{"compound": "Ca2OsH6", "space_group": "Fm-3m", "method": "MACE-MPA-0 (machine-learned potential)", "frequency of the lowest Γ-point optical mode (negative values denote imaginary frequencies) [cm^-1]": 141.0}
{"compound": "MgPbSe2", "space_group": "R3m", "method": "LDA", "frequency of the lowest Γ-point optical mode (negative values denote imaginary frequencies) [cm^-1]": 16.48}
{"compound": "CoPt2NiAl4", "space_group": "Amm2", "method": "PET-OMat-S (machine-learned potential)", "frequency of the lowest Γ-point optical mode (negative values denote imaginary frequencies) [cm^-1]": 46.84}
{"compound": "NaTlF4", "space_group": "R-3m", "method": "PBE", "frequency of the lowest Γ-point optical mode (negative values denote imaginary frequencies) [cm^-1]": 106.4}
{"compound": "Y2MnFePb2", "space_group": "P-4m2", "method": "PET-OMat-S (machine-learned potential)", "frequency of the lowest Γ-point optical mode (negative values denote imaginary frequencies) [cm^-1]": 26.76}
{"compound": "CoAg3", "space_group": "Cmmm", "method": "EAM (force field)", "frequency of the lowest Γ-point optical mode (negative values denote imaginary frequencies) [cm^-1]": -64.70}
{"compound": "BiSb3SeTe5", "space_group": "Cm", "method": "PET-MAD-S 1.6+D3(BJ) (machine-learned potential)", "frequency of the lowest Γ-point optical mode (negative values denote imaginary frequencies) [cm^-1]": 17.90}
{"compound": "Si2GeSn", "space_group": "P3m1", "method": "PW91", "frequency of the lowest Γ-point optical mode (negative values denote imaginary frequencies) [cm^-1]": 57.24}
{"compound": "Mn2RhPd", "space_group": "P4/mmm", "method": "PET-OMat-S (machine-learned potential)", "remark": "not the ground state", "frequency of the lowest Γ-point optical mode (negative values denote imaginary frequencies) [cm^-1]": 130.9}
{"compound": "TiZr5N6", "space_group": "C2/m", "method": "PET-MAD-S 1.6 (machine-learned potential)", "frequency of the lowest Γ-point optical mode (negative values denote imaginary frequencies) [cm^-1]": 135.3}
{"compound": "WMoTe4", "system": "ultrathin sheet, strained -1.6% along both in-plane axes", "method": "PET-OMat-S (machine-learned potential)", "frequency of the lowest Γ-point optical mode (negative values denote imaginary frequencies) [cm^-1]": 73.28}
{"compound": "In2Ga2As3F3", "space_group": "R3", "method": "PET-MAD-S 1.6 (machine-learned potential)", "frequency of the lowest Γ-point optical mode (negative values denote imaginary frequencies) [cm^-1]": 21.06}